First-principles data

Calculations on neutral antisite titanium on the aluminum sublattice in rhombohedral Ti₇Al₆ (R3̄m) (52-atom host supercell) with r2SCAN meta-GGA yield an average outward relaxation of the first-neighbor shell around the defect of -0.003 Å and a maximum atomic displacement in the host lattice of 0.063 Å.

Calculations on a neutral arsenic vacancy (site 3 of 6) in trigonal In₅GaAs₆ (P3m1) (36-atom host supercell) with r2SCAN meta-GGA yield an average outward relaxation of the first-neighbor shell around the defect of -0.221 Å and a maximum atomic displacement in the host lattice of 0.403 Å.

With r2SCAN meta-GGA, we obtain for a neutral As-on-Al antisite (next to 4 As) in In4Al3P2As5 (P1) (28-atom cell) an average outward relaxation of the first-neighbor shell around the defect of 0.130 Å and a maximum atomic displacement in the host lattice of 0.183 Å.

Calculations on a neutral Pd vacancy (site 1 of 4) in Pd7In3 (C2/m) (30-atom cell) with r2SCAN meta-GGA yield an average outward relaxation of the first-neighbor shell around the defect of -0.037 Å and a maximum atomic displacement in the host lattice of 0.206 Å.

With r²SCAN+D3(BJ), we obtain for neutral antisite selenium on the gallium sublattice (next to 1 Al and 3 Te) in trigonal ordered Ga₀.₅Al₀.₅Te₀.₅Se₀.₅ (P3m1) (48-atom host supercell) an average outward relaxation of the first-neighbor shell around the defect of 0.190 Å and a maximum atomic displacement in the host lattice of 0.583 Å.

Calculations on a neutral Zn vacancy in Cs2SnZn2Te4 (P-1) (27-atom cell) with DFT (PBEsol) yield an average outward relaxation of the first-neighbor shell around the defect of 0.127 Å and a maximum atomic displacement in the host lattice of 0.228 Å.

With r2SCAN meta-GGA, we obtain for neutral antisite aluminum on the magnesium sublattice (next to 12 Mg) in hexagonal Mg₁₄CuAl (P6̄m2) (48-atom host supercell) an average outward relaxation of the first-neighbor shell around the defect of -0.035 Å and a maximum atomic displacement in the host lattice of 0.050 Å.

Calculations on a neutral Hf vacancy (16-fold site) in Hf2RuSi2 (C2/m) (30-atom cell) with r2SCAN meta-GGA yield an average outward relaxation of the first-neighbor shell around the defect of -0.019 Å and a maximum atomic displacement in the host lattice of 0.103 Å.

Calculations on a neutral Pt vacancy (next to 1 S and 5 Se) in TaPt2S2Se4 (Cm) (27-atom cell) with r²SCAN+D3(BJ) yield an average outward relaxation of the first-neighbor shell around the defect of -0.028 Å and a maximum atomic displacement in the host lattice of 0.171 Å.

Calculations on neutral antisite potassium on the rubidium sublattice (site 1 of 2) in monoclinic Rb₂KTlI₄ (P2/m) (32-atom host supercell) with r2SCAN meta-GGA yield an average outward relaxation of the first-neighbor shell around the defect of -0.073 Å and a maximum atomic displacement in the host lattice of 0.080 Å.

With r2SCAN meta-GGA, we obtain for neutral antisite zinc on the titanium sublattice in tetragonal zinc titanium nitride (ZnTiN₂) (I4̄2d) (40-atom host supercell) an average outward relaxation of the first-neighbor shell around the defect of 0.079 Å and a maximum atomic displacement in the host lattice of 0.084 Å.

Calculations on neutral antisite platinum on the lanthanum sublattice in tetragonal La₂Pt₄AuSn₃ (P4̄m2) (30-atom host supercell) with DFT (PBEsol) yield an average outward relaxation of the first-neighbor shell around the defect of -0.009 Å and a maximum atomic displacement in the host lattice of 0.262 Å.

With r2SCAN meta-GGA, we obtain for a neutral silicon vacancy (site 1 of 2) in tetragonal Y₈Si₅As (I4̄) (28-atom host supercell) an average outward relaxation of the first-neighbor shell around the defect of 0.039 Å and a maximum atomic displacement in the host lattice of 0.137 Å.

With r2SCAN meta-GGA, we obtain for a neutral boron vacancy (site 2 of 2) in orthorhombic La₃B₄ (Immm) (35-atom host supercell) an average outward relaxation of the first-neighbor shell around the defect of 0.244 Å and a maximum atomic displacement in the host lattice of 0.264 Å.

With HSE06 hybrid DFT, we obtain for a neutral Se vacancy (next to 3 Ba, 1 Pb and 2 Sr) in Ba2SrPbSe4 (P2/m) (32-atom cell) an average outward relaxation of the first-neighbor shell around the defect of -0.037 Å and a maximum atomic displacement in the host lattice of 0.448 Å.

Calculations on a neutral uranium vacancy in cubic Ba₂UZnO₆ (Fm3̄m) (40-atom host supercell) with DFT (PBEsol) yield an average outward relaxation of the first-neighbor shell around the defect of 0.231 Å and a maximum atomic displacement in the host lattice of 0.298 Å.

With DFT (PBEsol), we obtain for neutral antisite gadolinium on the indium sublattice in Heusler GdAu₂In (32-atom host supercell) an average outward relaxation of the first-neighbor shell around the defect of -0.049 Å and a maximum atomic displacement in the host lattice of 0.085 Å.

With r2SCAN meta-GGA, we obtain for a neutral platinum vacancy (next to 1 Hf and 11 Pt) in tetragonal HfPt₈ (I4/mmm) (27-atom host supercell) an average outward relaxation of the first-neighbor shell around the defect of -0.051 Å and a maximum atomic displacement in the host lattice of 0.059 Å.

With DFT (PBEsol), we obtain for a neutral O vacancy (next to 4 Nd) in Nd2Sn2O7 (Fd-3m) (44-atom cell) an average outward relaxation of the first-neighbor shell around the defect of 0.033 Å and a maximum atomic displacement in the host lattice of 0.052 Å.

With r2SCAN meta-GGA, we obtain for a neutral indium vacancy in monoclinic Ba₂LuInSe₅ (P2₁) (36-atom host supercell) an average outward relaxation of the first-neighbor shell around the defect of -0.338 Å and a maximum atomic displacement in the host lattice of 1.125 Å.

With r2SCAN meta-GGA, we obtain for a neutral Sn vacancy (6-fold site) in ZrCuSn (P31m) (27-atom cell) an average outward relaxation of the first-neighbor shell around the defect of -0.112 Å and a maximum atomic displacement in the host lattice of 0.999 Å.

Calculations on a neutral silver vacancy in tetragonal AuAgIn₄ (P4/mmm) (24-atom host supercell) with r2SCAN meta-GGA yield an average outward relaxation of the first-neighbor shell around the defect of -0.131 Å and a maximum atomic displacement in the host lattice of 0.131 Å.

Calculations on a neutral O vacancy (4-fold site) in CaH12O6Cl2 (P321) (42-atom cell) with DFT (PBEsol) yield an average outward relaxation of the first-neighbor shell around the defect of -0.547 Å and a maximum atomic displacement in the host lattice of 0.554 Å.

Calculations on a neutral yttrium vacancy (site 1 of 2) in hexagonal Y₄SnN₂S (P6̄m2) (32-atom host supercell) with r2SCAN meta-GGA yield an average outward relaxation of the first-neighbor shell around the defect of 0.213 Å and a maximum atomic displacement in the host lattice of 0.214 Å.

With r2SCAN meta-GGA, we obtain for a neutral platinum vacancy in tetragonal BaPt₂As₂ (I4/mmm) (25-atom host supercell) an average outward relaxation of the first-neighbor shell around the defect of 0.119 Å and a maximum atomic displacement in the host lattice of 0.261 Å.

With r2SCAN meta-GGA, we obtain for a neutral germanium vacancy in tetragonal Sn₃GeSi₂ (I4̄m2) (30-atom host supercell) an average outward relaxation of the first-neighbor shell around the defect of -0.323 Å and a maximum atomic displacement in the host lattice of 0.355 Å.

With r2SCAN meta-GGA, we obtain for a neutral strontium vacancy in tetragonal SrMg₆Ga₂ (P4/mmm) (36-atom host supercell) an average outward relaxation of the first-neighbor shell around the defect of -0.028 Å and a maximum atomic displacement in the host lattice of 0.085 Å.

With r2SCAN meta-GGA, we obtain for a neutral nitrogen vacancy (next to 3 Ga and 1 In) in monoclinic In₂Ga₃Al₂N₇ (Cm) (42-atom host supercell) an average outward relaxation of the first-neighbor shell around the defect of -0.019 Å and a maximum atomic displacement in the host lattice of 0.351 Å.

Calculations on a neutral germanium vacancy (next to 4 Si) in rhombohedral ordered Si₀.₅Ge₀.₅ (R3) (32-atom host supercell) with r2SCAN meta-GGA yield an average outward relaxation of the first-neighbor shell around the defect of -0.467 Å and a maximum atomic displacement in the host lattice of 1.480 Å.

Calculations on a neutral Cr vacancy (site 2 of 2) in Cr3Mn3O8 (C2/m) (28-atom cell) with r2SCAN meta-GGA (remark: not the ground state) yield an average outward relaxation of the first-neighbor shell around the defect of 0.193 Å and a maximum atomic displacement in the host lattice of 0.295 Å.

Calculations on a neutral yttrium vacancy in monoclinic Sr₂YAgSe₄ (P2/m) (32-atom host supercell) with r2SCAN meta-GGA yield an average outward relaxation of the first-neighbor shell around the defect of 0.161 Å and a maximum atomic displacement in the host lattice of 0.217 Å.

With rVV10, we obtain for a neutral tellurium vacancy (site 5 of 5) in triclinic Zr₂Pd₃Te₁₀ (P1̄) (30-atom host supercell) an average outward relaxation of the first-neighbor shell around the defect of 0.143 Å and a maximum atomic displacement in the host lattice of 1.152 Å.